transition-state theory on rev-vdW-DF2//r2SCAN+rVV10 run on non-crystalline Al2O3 with 7.2 surface OH groups per square nanometer, MoO2Cl2 adsorbed on a full inhibitor layer of ethanethiol (bound by EtSH + OH* → C2H5S* + H2O; 4.5 per nm²), 1.11 nm² periodic slab, gas held at 10 Pa (remark: not checked against measurements; one patch of a glass that a learned potential made; the slab has a lower form; with estimated vibrations) finished: log10 of the equilibrium site occupancy (fraction of sites) by the intact molecule at 400 °C, neglecting reactions = -9.2
r2SCAN-D4//ωB97X-D3(BJ) run on the gas-phase dissociative electron attachment e⁻ + WF5(NHtBu) → WF4(NHtBu) + F⁻ (remark: not checked against measurements) finished: thermochemical onset at 0 K = 1.43 eV
optB88-vdW//rev-vdW-DF2 run on dissociation of adsorbed SiFI2 into adsorbed SiI2 and an adsorbed F atom on Si-terminated MnP-type RhSi(011) (axes b < a < c) (remark: the same calculation in rev-vdW-DF2 missed its lab check; a lower path, on which other bonds change too, may exist) finished: forward activation barrier from the adsorbed reactant = 0.55 eV
rev-vdW-DF2 run on gaseous Ni(C10H20N3S2)2 (C10H20N3S2 has SMILES CCN(CC)C(=S)N=C([S-])N(CC)CC), from the crystal with space group P-1, 2 formula units per primitive cell finished: permanent electric dipole moment (μ) = 0.01 D, average Ni–S bond length = 2.158 Å
scalar-relativistic Hartree-Fock run on B–Mo pair (neutral atoms, isolated), lowest state found, head-on (180° c.m. scattering), c.m. energies (remark: not checked against measurements) finished: r_min(E = 3 eV) = 1.538 Å, r_min(E = 10 eV) = 1.268 Å, r_min(E = 30 eV) = 1.039 Å, r_min(E = 100 eV) = 0.798 Å, r_min(E = 300 eV) = 0.582 Å, r_min(E = 1000 eV) = 0.3798 Å
DFT-r2SCAN run on N on O's site in amorphous In-Ga-Zn oxide (In:Ga:Zn = 3:2:1), at an O site originally bonded to Ga at 1.97 Å, In at 2.12 Å, In at 2.19 Å, In at 2.22 Å (remark: a learned potential made the glass; not checked against measurements, and a related check on crystals missed; one site in one model) finished: ε(+/−) − E_v = 0.66 eV
transition-state theory on r2SCAN+rVV10 run on BPSG dielectric containing three boron and two phosphorus atoms per 14 silicon atoms (represented by Si28B6P4O75), one HF molecule, in the ring of 8 Si, 2 B and 10 O forming one cell's limiting constriction, whose centre lies 2.28 Å from the nearest atom of the undistorted network, shortest contact 1.49 Å for H···O (remark: not checked against measurements; the glass is a bond-switching model; may hold only below about 10^1 Pa; for the intact gas, which may also react with the glass; uncertain by an order of magnitude or more; a real film may be far more permeable) finished: log10 permeability coefficient (mol m⁻¹ s⁻¹ Pa⁻¹) for that cell at 25 °C, dilute gas = -18.9
rev-vdW-DF2//r2SCAN+rVV10 run on non-crystalline Ta2O5 with 4.7 surface OH groups per square nanometer, reaction O-H* + HfCp(OMe)3 → O-Hf(C5H5)(OMe)2* + MeOH (HfCp(OMe)3 = (cyclopentadienyl)trimethoxohafnium), 1.27 nm² periodic slab model (remark: r2SCAN+rVV10 missed its lab check on barriers; one patch of a glass that a learned potential made; the slab has a lower form) finished: ΔE_TS (vs. separated reactants) = -1.44 eV
ωB97M-V//ωB97X-D3(BJ) run on the gas-phase reaction Ru(EtCp)(dmpd) + C6H5OH → Ru(OC6H5)(dmpd) + EtCpH, second reactant: a molecular model of a phenolic hydroxyl; surface modeled: an oxidised carbon mask, or a resist; EtCpH: 1-ethylcyclopentadiene, dmpd: 2,4-dimethylpentadienyl finished: Eckart tunneling correction factor for the highest transition state at 100 °C = 1, Eckart tunneling correction factor for the highest transition state at 200 °C = 1, Eckart tunneling correction factor for the highest transition state at 300 °C = 1, Eckart tunneling correction factor for the highest transition state at 400 °C = 1
rev-vdW-DF2 run on I substituting for one Cu atom at a depth of 2.1 Å in Cu(111) (remark: this method missed its lab check on pure metals; metastable, as a structure with a displaced host atom lies over 1 eV lower) finished: substitutional formation energy E_f (μ_I from gaseous HI minus 1/2 H2, μ_Cu from bulk solid Cu) = 2.24 eV, impurity segregation energy, E(this site) − E(same site type 4.1 Å deep) = -0.17 eV
non-spin-polarized r2SCAN+rVV10//rev-vdW-DF2 in VASP run on the reaction chain-C6* → 2 CCC* on δ-Ni2Si(100), chain-C6: a chain of bare carbon atoms (remark: the same calculation in rev-vdW-DF2 missed its lab check; these minima needn't be the lowest) finished: E_a,fwd (from the adjacent pre-TS minimum) = 0.798 eV, reverse barrier height measured from the first local minimum past the saddle point = 0.846 eV
r2SCAN+rVV10 run on clean (110) surface of tungsten, reaction SiH3(NiPr2) → SiH3* + NiPr2* (SiH3(NiPr2) = (diisopropylamino)silane) at a full inhibitor layer of butanethiol (bound by BuSH → C4H9* + S* + ½ H2; 2.7 per nm²), 1.48 nm² periodic slab model (remark: not checked against measurements; an unconfirmed saddle; the inhibitors move aside, over an unknown barrier) finished: ΔE_TS (vs. separated reactants) = 0.36 eV, energy barrier with respect to the adsorbed state = 1.77 eV, increase in TS energy caused by the inhibitor, relative to the uninhibited surface, each at its best site = 3.50 eV
r2SCAN on HSE06 geometries run on cubic C in No. 227, point defect V_C, charge -1, spin 3/2, about Td symmetry, nucleus: C with 4 C at 1.50 to 1.55 Å, 1.5 Å from the atom with the most spin, mean of 12 alike finished: Voronoi spin population of the atom = -0.003 electrons
ωB97X-D3(BJ) run on gaseous InCl3(PH3), name: trichloro(phosphine)indium finished: In–Cl interatomic distance (central atom to ligand) = 2.319 Å, R_In–P = 2.645 Å, θ(Cl–In–Cl) = 118 °, Cl–In–P interatomic angle = 99 °
r2SCAN ΔSCF run on amorphous In-Ga oxide (In:Ga = 3:1), Ga atom (neighbours O at 1.81, 1.81, 1.87 and 1.88 Å; nearest metal In at 2.98 Å), defect-free, quenched sample 2 (remark: not checked against measurements; a learned potential made the glass) finished: Ga 2p core-level shift (CLS) from the mean Ga binding energy in the pristine film = -0.36 eV
B2GP-PLYP-D3(BJ)//ωB97X-D3(BJ) run on the gas-phase dissociation TiCl(NH2)2 → Ti(NH2)2 + Cl (remark: not checked against measurements) finished: bond strength (BDE, 0 K) = 5.06 eV